HSE06-D3(BJ)//r2SCAN+rVV10 predicts that the reaction O-H* + RuCpEt(CO)2 → O-Ru(C5H5)(CO)2* + C2H6 (RuCpEt(CO)2 = dicarbonyl(cyclopentadienyl)(ethyl)ruthenium) at a full inhibitor layer of (dimethylamino)trimethylsilane (bound by SiMe3(NMe2) + H* → SiC3H9* + C2H7N; 0.7 per nm²) on methylated amorphous SiO2 (a model of SiOCH), with 2.8 Si-CH3 and 1.4 OH per nm² (1.45 nm² cell) (remark: not checked against measurements; a higher saddle may lie on the way; an unconfirmed saddle; one patch of a glass that a learned potential made; the slab may have a lower form) has a TS energy relative to separated reactants of 2.28 eV, an activation barrier from the adsorbed state of 2.98 eV and a transition-state energy difference between the inhibited and uninhibited surfaces (inhibited − uninhibited, each at its best site) of 1.48 eV.